According to DFT-r2SCAN, orthorhombic CrFe2Zn (Cmmm, No. 65) has a maximum ρλ over the transport axes of 14.6 ×10⁻¹⁶ Ω m² and a current spin polarization of 32 %.
According to r2SCAN shifted to the HSE06 gap, monoclinic K2(H3PO4)(SeO4) (Pc, No. 7) has a threshold energy for direct absorption of 1 per micrometer of 6.93 eV, a calculated excess of the optical onset over the energy gap of 0.53 eV, a threshold energy for direct absorption of 10 per micrometer of 7.58 eV, a coefficient of direct absorption for 589 nm light of 0.00 per μm and a η_max of an ideal 0.5 μm thick solar cell (direct transitions only) of 0.0 %.
According to r2SCAN+rVV10, orthorhombic Ba2BiAlS5 (Cmc21, No. 36) has an electron effective mass along the a axis of 0.26 mₑ, a m_e* along b of 3.9 mₑ and an electron effective mass along c of 4.5 mₑ.
According to DFT-r2SCAN, trigonal Ca3Be2TiSi2As6O20 (P-3c1, No. 165) has a formation energy of -2.44 eV/atom.
According to DFT-r2SCAN, tetragonal HfZrV2As2 (I4mm, No. 107) has a magnetization M of 0.00 μB/atom.
According to DFT-r2SCAN, hexagonal LaAgSn (P63/mmc, No. 194) has an Ag–Sn nearest-neighbor distance of 2.76 Å and a La–Ag nearest-neighbor distance of 3.45 Å.
At the DFT-r2SCAN level, Sr3Cu2Al7 (R-3m) shows an unscreened Drude plasma frequency ħω_p of 4.53 eV, a minimum principal-axis bare plasma energy ħω_p,min of 3.96 eV, a lowest plasmon energy of 12.92 eV, a −ε_1/ε_2 at 633 nm of 0.32, an absorptance averaged over the solar spectrum in the opaque limit of 35 % and a luminous transmittance of a 10 nm thick film of 23 %.
At the DFT-r2SCAN level, monoclinic Ac5As2O10Cl (C2/m, No. 12) shows a V/N of 18.4 Å3/atom.